{"compound": "amorphous phase of In-Ga-Zn-O with 3:1:2 cation stoichiometry", "system": "In atom (bonded to 5 O; to 6 O without the defect; 2.26 Å from the defect) at an O vacancy (charge 0; the missing O was bonded to 3 In and 1 Ga; nearest metals In at 1.9 Å, In at 2.1 Å, In at 2.3 Å, Ga at 2.9 Å and Zn at 3.3 Å)", "method": "LAK on r2SCAN geometries", "remark": "such values missed their lab check, which had only other elements; a learned potential made the glass", "¹¹⁵In quadrupole coupling C_Q (eQV_zz/h) [MHz]": -168}
{"compound": "Ir(acac)(CO)₂ adsorbed on B-precovered Ir(211) (2.2 B/nm²)", "system": "1.82 nm² cell, acac: acetylacetonate", "method": "rev-vdW-DF2", "net QTAIM charge on the adsorbate [e]": -0.32, "adsorption-induced work function change [eV]": -0.37, "highest unscaled harmonic adsorbate frequency ω_max [cm-1]": 3117}